Within RPBE//r2SCAN+rVV10, the removal of one surface atom as SiF(g) on initially bare Si0.5Ge0.5(100), with buckled dimers (p(2×2)), after adsorbing 0.8 HF per nm² (1.23 nm² surface cell) (remark: not checked against measurements; an upper bound; one random arrangement of the alloy) is found to have an energy of removal at the most favourable site found, using surface ligands where any are needed of 4.56 eV.
a substrate-free cubic CeO2 film (Fm-3m fluorite phase, (100) orientation, 6 cation layers) (H2O coverage of 4 per 29 Å² on each side) was studied in one-shot HSE06 on r2SCAN+rVV10 orbitals and geometries (remark: the same calculation in r2SCAN+rVV10 missed its lab check), where its γ_surf (mean of both faces, relative to the crystal and free H2O at 0 K) equals -0.5 J/m^2 and its mean H2O uptake energy per molecule, relative to the adsorbate-free film (negative if downhill) equals -0.937 eV.
the gas-phase reaction Si(NMe2)4 + H2O → Si(NMe2)3(OH) + HNMe2 was studied in PBE0-D3(BJ) (remark: not checked against measurements; the barrier from the reactants' complex may be much higher), where its one-step activation enthalpy at 298 K relative to the separated reactants equals 96.3 kJ/mol and its single-step activation entropy from isolated reactants at T = 298 K, p = 1 bar equals -163 J/(mol K).
Within a collision-limit estimate on CCSD(T)//PBE0-D3(BJ), the gas-phase reaction Ru(CO)5 → Ru(CO)4 + CO (remark: not checked against measurements) is found to have a log10 of the upper limit to the high-pressure-limit rate constant (s⁻¹) at 200 °C of 4.7, a log10 of the upper limit to the high-pressure-limit rate constant (s⁻¹) at 300 °C of 7.1 and a log10 of the upper limit to the high-pressure-limit rate constant (s⁻¹) at 400 °C of 8.8.
Within r2SCAN+rVV10, tetragonal (P42/nmc) Hf0.5Zr0.5O2:Cr with Cr at a cation-site fraction of 12.5% and compensating V_O at an O-site fraction of 3.12% (σ = 0, single SQS configuration, Hf14Zr14Cr4O62) (remark: the tetragonal cell is distorted, and is tetragonal only on average) is found to have an effective coordination number of chromium of 5.6, an average bond length of Cr of 1.995 Å, an effective coordination number of hafnium of 6.6, an average bond length of Hf of 2.130 Å, an effective coordination number of zirconium of 6.7 and an average bond length of Zr of 2.145 Å.
Within r2SCAN+rVV10, Cr(CO)6 adsorbate on a clean TiN(100) substrate (undissociated, 0.86 molecules/nm²) is found to have a deformation energy of the substrate of 0.90 eV, a distortion energy of the adsorbate, E_dist,ads of 2.04 eV, an interaction energy between the deformed adsorbate and the deformed surface of -4.70 eV and a nonlocal dispersion contribution to the adsorption energy of -0.71 eV.
A free-standing 1.16 nm diameter [110] nanowire of cubic Al3Sc [Pm-3m] (36 atoms per unit cell, composition Al27Sc9) was studied in PBEsol on rescaled r2SCAN geometries (remark: this method missed its lab check on elements' work functions), where its work function equals 3.96 eV.
Within transition-state theory on r2SCAN+rVV10, the reaction OH* + aniline → NHPh* + H2O on amorphous Al2O3 with 7.2 OH per nm² (1.11 nm² cell, gas at 10 Pa) (remark: this method missed its lab check on sticking probabilities; one patch of a glass that a learned potential made; the slab has a lower form) is found to have an Arrhenius E_a of the reaction from the adsorbed state at 250 °C of 1.44 eV, a log10 of the pre-exponential factor for the reaction from the adsorbed state in s⁻¹ at 250 °C of 12.6, a decadic logarithm of the rate coefficient in s⁻¹ for reaction out of the adsorbed state at 250 °C of -1.3, a base-10 logarithm of the reverse rate coefficient in s⁻¹ at 250 °C of 8.5 and a lg of the reactive collision probability at the surface at 250 °C of -6.7.